Calculated properties

At the r²SCAN+rVV10 level, 4H-SiC(0001̄) with one H per top C atom, after an uptake of 24.4 O nm⁻² (A = 0.98 nm² per surface cell) (remark: a rebuilt layer, which a real surface needn't reach; on the hexagonally stacked one of this polytype's two terraces) shows a n_bb,broken per simulation cell of 36.
According to r²SCAN+rVV10, InP(110) slab, initially bare, with Br surface coverage of 10.9 atoms per square nanometre (A = 1.47 nm² per surface cell) (remark: a rebuilt layer, which a real surface needn't reach) has a n_bb,broken per simulation cell of 20.
At the r²SCAN+rVV10 level, initially bare rutile SnO2(110), after adsorbing 0.8 HBr per nm² (1.29 nm² cell) (remark: sensitive to the slab's thickness) shows a n_bb,broken per simulation cell of 0.
According to r²SCAN+rVV10, gold (111) surface, bare before adsorption, with 10.3 × 10¹⁴ Cl atoms/cm² adsorbed (A = 0.87 nm² per surface cell) (remark: a rebuilt layer, which a real surface needn't reach) has a n_bb,broken per simulation cell of 9.
According to r²SCAN+rVV10, initially bare bixbyite Y2O3(111), after replacing 6.2 O per nm² by S (1.94 nm² cell) (remark: a rebuilt layer, which a real surface needn't reach) has a n_bb,broken per simulation cell of 1.
At the r²SCAN+rVV10 level, ZrN(100) slab, initially bare, with O surface coverage of 28.6 atoms per square nanometre (A = 0.84 nm² per surface cell) (remark: a rebuilt layer, which a real surface needn't reach; its electronic state is in doubt; the slab may be too thin) shows a n_bb,broken per simulation cell of 76.